Calculated properties

third transition state in the aqueous cleavage of the Ge-Ge bond of GeH2(GeH3)-GeH3 (a cluster model of germanium) by NH3, 3 further explicit waters, etchant at 1 mol/L, direct path with no adduct; at this point: H transfer; B3LYP-D4/C-PCM; Ge-Ge bond distance (bond to the leaving group): 4.350 Å; imaginary frequency (absolute value): 1377 1/cm
third transition state in the aqueous cleavage of the Ge-Ge bond of GeH(OH)2-GeH3 (a cluster model of germanium) by HF2⁻, 3 further explicit waters, etchant at 1 mol/L, associative path; at this point: 2 H transfers; B3LYP-D4/C-PCM; Ge-Ge bond distance (bond to the leaving group): 4.229 Å; imaginary frequency (absolute value): 1029 1/cm
first intermediate in the aqueous cleavage of the Ge-Ge bond of GeH(OH)2-GeH3 (a cluster model of germanium) by HF2⁻, 3 further explicit waters, etchant at 1 mol/L, associative path; at this point: adduct; B3LYP-D4/C-PCM; Ge-Ge bond distance (bond to the leaving group): 2.436 Å; length of the new Ge-F bond: 1.991 Å; angle subtended at the central atom by the added group and the leaving group: 92 °
second transition state in the aqueous cleavage of the Ge-Ge bond of GeH2(GeH3)-GeH3 (a cluster model of germanium) by water, 3 further explicit waters, in pure water, direct path with no adduct; at this point: H transfer; B3LYP-D4/C-PCM; Ge-Ge bond distance (bond to the leaving group): 4.260 Å; imaginary frequency (absolute value): 651 1/cm
second transition state in the aqueous cleavage of the Ge-Ge bond of GeHF2-GeH3 (a cluster model of germanium) by F⁻, 3 further explicit waters, etchant at 1 mol/L, associative path; at this point: Ge-O forms; B3LYP-D4/C-PCM; Ge-Ge bond distance (bond to the leaving group): 2.454 Å; imaginary frequency (absolute value): 51 1/cm; length of the partially formed Ge-O bond: 2.632 Å; entering group–reaction centre–leaving group angle: 78 °
second intermediate in the aqueous cleavage of the Ge-Ge bond of Ge(GeH3)F2-GeH3 (a cluster model of germanium) by OH⁻, 3 further explicit waters, etchant at 1 mol/L, associative path; at this point: with the bond broken and a new group on the center; B3LYP-D4/C-PCM; Ge-Ge bond distance (bond to the leaving group): 4.372 Å; length of the new Ge-O bond: 1.790 Å; angle subtended at the central atom by the added group and the leaving group: 46 °
the second transition state in the aqueous oxidation of the Ge-Ge bond of Ge(GeH3)2F-GeH3 (a cluster model of germanium) by H2O2, 3 further explicit waters, etchant at 1 mol/L, multistep oxidation; at this point: Ge-O forms, Ge-Ge breaks and O-O breaks; B3LYP-D4/C-PCM; Ge-Ge bond distance (bond to the leaving group): 2.543 Å; imaginary frequency (absolute value): 513 1/cm
third transition state in the aqueous cleavage of the Ge-Ge bond of Ge(GeH3)(OH)2-GeH3 (a cluster model of germanium) by H2F3⁻, 3 further explicit waters, etchant at 1 mol/L, associative path; at this point: 2 H transfers; B3LYP-D4/C-PCM; Ge-Ge bond distance (bond to the leaving group): 4.161 Å; imaginary frequency (absolute value): 1236 1/cm
gaseous Ge(GeH3)Cl3; PBE0-D3(BJ); Ge-Ge distance (centre to ligand): 2.415 Å; Ge-L bond length (L bound through Cl): 2.142 Å; central Ge atomic charge from intrinsic atomic orbitals: 0.79 e; q_Bader(Ge), central atom: 1.39 e
the first intermediate in the aqueous oxidation of the Ge-Ge bond of GeH(GeH3)(OH)-GeH3 (a cluster model of germanium) by peracetic acid, 3 further explicit waters, etchant at 1 mol/L, multistep oxidation; at this point: adduct; B3LYP-D4/C-PCM; Ge-Ge bond distance (bond to the leaving group): 2.437 Å
the third transition state in the aqueous cleavage of the Ge-Ge bond of GeH(OH)2-GeH3 (a cluster model of germanium) by OH⁻, 3 further explicit waters, etchant at 1 mol/L, associative path; at this point: H transfer; B3LYP-D4/C-PCM; Ge-Ge bond distance (bond to the leaving group): 4.219 Å; imaginary frequency (absolute value): 1367 1/cm
third transition state in the aqueous cleavage of the Ge-Ge bond of Ge(GeH3)2(OH)-GeH3 (a cluster model of germanium) by OH⁻, 3 further explicit waters, etchant at 1 mol/L, associative path; at this point: H transfer; B3LYP-D4/C-PCM; Ge-Ge bond distance (bond to the leaving group): 4.139 Å; imaginary frequency (absolute value): 1344 1/cm